According to DD-PBE0 on r2SCAN+rVV10 geometries, a rutile TiO2/SnO2 (100) superlattice (5 + 1 cation planes per period, cell relaxed to zero stress, P2/m) (remark: not checked against measurements; the rutile cell can't hold a distortion that may lower it) has a calculated band gap of 3.15 eV.
According to rev-vdW-DF2, the band of the Al-N stretch of NH2 bonded to Al (mixed with the motion of the slab's own bonds; the lower in wavenumber of 2 such; 2 modes per cell) at the reacting site before the step N-H* + Hf(NMe2)4 → N-Hf(NMe2)3* + HNMe2 on AlN(10-10) surface with each top-layer Al capped by one NH2 and each top-layer N by one H (computational cell 0.9 nm² in area) has an intensity-weighted average harmonic wavenumber of 693 cm^-1.
According to HSE06-D3(BJ)//r2SCAN+rVV10, the reaction O-H* + HfCp2Me2 → O-Hf(C5H5)2Me* + CH4 (HfCp2Me2 = bis(cyclopentadienyl)dimethylhafnium) on amorphous MoO3 slab with a surface OH density of 4.1 per nm², modeling the native oxide on molybdenum (1.46 nm² of surface per supercell) (remark: r2SCAN+rVV10 missed its lab check on barriers; from a constrained structure, not a true saddle; one patch of a glass that a learned potential made) has an ETS − EIS, with the adsorbed state as initial state (IS) of 0.73 eV and a transition-state level, with the zero of energy at the separated reactants of -0.22 eV.
At the rev-vdW-DF2//r2SCAN+rVV10 level, (cyclopentadienyl)trimethoxohafnium adsorbed on hydroxylated m-ZrO2(-111) with 4.5 bridging OH/nm² (1.33 nm² of surface per supercell) (remark: not checked against measurements; includes a rearrangement of the surface) shows a molecular ΔE_ads (negative for binding) of -2.98 eV.